{"compound": "YPt4Zn", "space_group": "F-43m", "system": "(100) surface", "method": "PBEsol", "γ_surf [J/m^2]": 1.67}
{"compound": "Ag6BiSbS8", "space_group": "P-42m", "system": "neutral Ag vacancy, Ag-rich", "method": "r2SCAN+rVV10", "formation energy [eV]": -0.18}